Simulation summary

PBE+D3(BJ) gives CaClNSr (R3m) (remark: doubtful) a hole eff. mass (directional harmonic avg.) of 2.548 m0. PBEsol predicts that yttrium orthoaluminate (YAlO3) (R-3c) has a computed Eg of 5.04 eV. HSE06@PBE predicts that Al2GaInN4 (P3m1) (1/1 superlattice) has a computed Eg of 2.41 eV. SevenNet-0 (machine-learned potential) predicts that Cd2ZnSeSTe (Pmm2) (1 + 1 superlattice) has a Hill shear modulus of 13.80 GPa, a Young's modulus (Voigt–Reuss–Hill average) of 37.50 GPa, a ν_VRH of 0.359, a polycrystalline longitudinal elastic wave velocity vl of 3.493 km s⁻¹, a shear sound speed (polycrystalline) of 1.637 km s⁻¹ and a Debye temperature ΘD from the average sound velocity of 179.8 K. PBE+D3(BJ) gives a sheet of WS2 (two layers, turned 180°, S over S) a length of lattice vector a of 3.156 angstrom, a mean distance to the closest neighbouring atom of 2.410 angstrom, a geometric thickness (center to center of the outermost atoms) of 9.797 angstrom and a centre-to-centre interlayer spacing of 6.642 angstrom. PBEsol+D3(BJ) gives a sheet of CaCl2 (two layers, turned 180°, Cl over Cl) a valence band maximum below the vacuum level of 8.04 eV. PBEsol gives hcp hafnium (P63/mmc) a length of lattice vector a of 3.156 angstrom, a c-axis lattice parameter of 4.993 angstrom, a density of 13.76 g/cm³, a mean distance to the closest neighbouring atom of 3.091 angstrom and a Hf–neighbour distance averaged over the 12 closest atoms of 3.124 angstrom. In experiments on Hf (P63/mmc), a = 3.195, c = 5.051 Å (hcp) and the density is 13.28 g/cm³ (hexagonal, 293 K). MACE-MPA-0 (machine-learned potential) predicts that B6Fe4NiPt (C2/m) (2/2 superlattice) has a Hill shear modulus of 90.76 GPa and a Young's modulus (Voigt–Reuss–Hill average) of 242.6 GPa. TPSS gives HfMo2N4Zr (P-6m2) (1/1 superlattice) an electronic density of states near the Fermi level (within about 0.4 eV) of 0.281 states/eV per atom. SevenNet-0 (machine-learned potential) gives C6Nb5Ta (P-62m) a formation enthalpy of -0.45 eV/atom. PBE predicts that Cd3HgS2Te2 (P3m1) (remark: doubtful: it includes the strain energy of another functional's geometry) has a formation enthalpy of -0.40 eV/atom. rev-vdW-DF2 predicts that a 2D sheet of SSeSn (180°-twisted bilayer, Se-on-Se stacking) (remark: doubtful) has an electron affinity χ of 5.79 eV. r2SCAN predicts that hexagonal gadolinia has a highest spin moment of any atom of 6.753 μ_B. HSE06@PBE predicts that a sheet of Sb2Se2Te (two layers, parallel, Se over Te) has a computed smallest valence-to-conduction band gap at the same k-point of 0.800 eV. PBEsol predicts that InAlSbAs (R3m) has a V/N of 28.7 Å^3/atom. MACE-MPA-0 (machine-learned potential) predicts that Mo2TaTi (C2/m) has a V/N of 16.4 Å^3/atom. LDA predicts that a 2D sheet of Bi3N4 has a work function Φ of 6.54 eV. PBE+D3(BJ) gives a 2D sheet of GaInSe2 (bilayer, parallel stacking, Se over Se) a length of lattice vector a of 3.888 angstrom, a mean distance to the closest neighbouring atom of 2.571 angstrom, a geometric thickness (center to center of the outermost atoms) of 13.98 angstrom and a centre-to-centre interlayer spacing of 8.854 angstrom. r2SCAN predicts that Co2GeNiPdSi3 (Pm) (1/1 superlattice) has an electronic density of states near the Fermi level (within about 0.4 eV) of 0.354 states/eV per atom. rev-vdW-DF2 gives a 2D sheet of GeS4Sb2 (two monolayers in the same orientation, sulfur above germanium) a length of lattice vector a of 3.846 angstrom, a mean distance to the closest neighbouring atom of 2.657 angstrom, a geometric thickness (center to center of the outermost atoms) of 23.02 angstrom and a centre-to-centre interlayer spacing of 12.98 angstrom. PBE gives CNNbZr (P4/mmm) (3/3 superlattice) a V/N of 11.8 Å^3/atom. r2SCAN predicts that CsTaS3 (P63mc) has a length of lattice vector a of 7.417 angstrom, a c-axis lattice parameter of 6.040 angstrom, a density of 4.733 g/cm³, a mean distance to the closest neighbouring atom of 2.593 angstrom and a S–neighbour distance averaged over the 2 closest atoms of 2.491 angstrom. PBEsol predicts that AgCo6Ir (P-6m2) (1/1 superlattice) has an electronic density of states near the Fermi level (within about 0.4 eV) of 1.016 states/eV per atom, a spin polarization near EF of -49.79 % and a highest spin moment of any atom of 1.832 μ_B. rSCAN gives PtSeTe (P3m1) an electronic density of states near the Fermi level (within about 0.4 eV) of 0.293 states/eV per atom. PBEsol predicts that TaInSeS (Pmm2) (1 + 1 superlattice) has a density of 7.778 g/cm³, a mean distance to the closest neighbouring atom of 2.588 angstrom, a length of lattice vector a of 3.338 angstrom, a b-axis length of 9.014 angstrom, a c-axis lattice parameter of 5.773 angstrom and a S–neighbour distance averaged over the 3 closest atoms of 2.454 angstrom. r2SCAN gives CN2NbTaTi (P1) (2/2 superlattice) a V/N of 11.3 Å^3/atom. PBE predicts that α-magnesium sulfate has a formation enthalpy of -1.96 eV/atom. Experimentally, it has a formation enthalpy of -1284.9 kJ/mol (298 K). PBEsol predicts that Al2BiIn2P2Sb (Pm) (1/1 superlattice) (remark: doubtful: it includes the strain energy of another functional's geometry) has a formation enthalpy of -0.04 eV/atom. PBE+D3(BJ) predicts that a 2D sheet of hafnium ditelluride (HfTe2) has an electronic density of states near the Fermi level (within about 0.2 eV) of 0.291 states/eV per atom. SevenNet-0 (machine-learned potential) predicts that Fe2NRh2 (P4/mmm) has a formation enthalpy of -0.04 eV/atom. PBEsol gives AlAs2Ga2InSb2 (Pm) (1/1 superlattice) an Al–neighbour distance averaged over the 4 closest atoms of 2.563 angstrom and an In–neighbour distance averaged over the 4 closest atoms of 2.675 angstrom. PBE+D3(BJ) gives a 2D sheet of Pt2STe an electronic density of states near the Fermi level (within about 0.2 eV) of 0.570 states/eV per atom.